DFT results

Q: What does PBEsol give for the band of the Sn-Si stretch of SiH2 bonded to Cl and Sn (one mode per cell) at the reacting site after the step SiH2Cl2(g) → SiH2Cl* + Cl* (at the two atoms of one dimer (bare Si and bare Sn)) on otherwise H-covered Si(001)-2×1 (2.4 nm² cell) (remark: the product may have lower forms)?
A: The average length of the stretching bonds is 2.568 Å.

Q: What does rev-vdW-DF2 give for the band of the Si-O stretch of OH bonded to Si (mixed with the motion of the slab's own bonds; one mode per cell) at the reacting site before the step O-H* + SiMe3(NMe2) → O-SiMe3* + HNMe2 on dried amorphous SiO2 slab with a free OH coverage of 1.4 per nm² and strained Si exposed at the surface (1.5 nm² cell) (remark: one small patch, and a learned potential made the glass)?
A: The average length of the stretching bonds is 1.635 Å.